Calculated properties

Task: estimate the harmonic transition-state theory on r2SCAN+rVV10//rev-vdW-DF2 result for HCOOH* → COOH* + H* on Ru(10-15) (remark: the same calculation in rev-vdW-DF2 missed its lab check on barriers; the saddle is mainly another motion than the bond's breaking).
Answer: log10 of the forward rate constant in s⁻¹ (200 °C) 11.1, log10 of the forward rate constant in s⁻¹ (300 °C) 11.5, log10 of the forward rate constant in s⁻¹ (400 °C) 11.7, log10 of the backward rate constant in s⁻¹ (300 °C, per site at unit coverages) 5.3 and log10 of the reaction probability per collision from the gas (300 °C) 0.0

Q: What does harmonic transition-state theory on optB88-vdW//rev-vdW-DF2 give for the reaction CH3N(CH)CH2* + O* → CH3N(C)CH2* + OH* on Mo(110) (remark: the same calculation in rev-vdW-DF2 missed its lab check on barriers)?
A: The log10 of the forward rate constant in s⁻¹ (200 °C, per site at unit coverages) is 0.7, the log10 of the forward rate constant in s⁻¹ (300 °C, per site at unit coverages) is 2.9, the log10 of the forward rate constant in s⁻¹ (400 °C, per site at unit coverages) is 4.4 and the log10 of the backward rate constant in s⁻¹ (300 °C, per site at unit coverages) is 9.8.